Simulation summary

With PBE, we obtain for SnSi<sub>4</sub>C<sub>5</sub> in R3m, #160 an electron effective mass of 0.39 electron masses.